DFT results

compound; symmetry; functional; remark; result
La3Ga5O12; Ia-3d; HSE06+D3; -; formation energy -2.69 eV/atom
sodium magnesium fluoride NaMg2F5; Cmcm; HSE06; -; calculated energy band gap 8.62 eV
chalcopyrite AgAlTe2; -; r²SCAN with the gap of HSE06, with independent particles; -; n_max at 1550 nm 2.75
hexagonal Pd2Ge; -; r²SCAN+rVV10; -; formation energy -0.54 eV/atom
Sc-Co-Cu-Sn compound Sc2CoCuSn2; Pmc21; PBEsol; -; magnetic moment 0.00 μB per atom
zinc telluride ZnTe; -; AMSET without the carriers' screening of phonons (r²SCAN's bands fitted to HSE06's, with spin-orbit coupling); -; "μ_p at 600 K from AMSET 41 cm²/Vs; (S²σ)_max for hole doping (AMSET, T = 600 K) 14.7 μW/(cm K²); AMSET thermopower at 600 K for 10¹⁹ cm⁻³ hole doping 357 μV/K; figure of merit zT at 600 K and optimal hole doping, using an assumed value of κ_l 0.58; AMSET hole mobility along the second-best axis at 600 K 41 cm²/Vs; 1/τ_POP (holes, pure crystal, 600 K) 82.5 per ps"
AlB2-type ScB2; P6/mmm; isotropic Eliashberg theory in PBEsol; -; isotropic Migdal–Eliashberg critical temperature 0.0 K
rubidium molybdenum sulfide RbMo3S3; P63/m; G0W0@r²SCAN; a lower bound; "hot-hole lifetime at 2 eV (G0W0) 32.9 fs; inelastic mean free path (IMFP) of 2 eV holes from G₀W₀ 6.3 nm"